PtAg3 (Pm-3m) was studied in PBE, where its volume equals 17.1 Å³ per atom.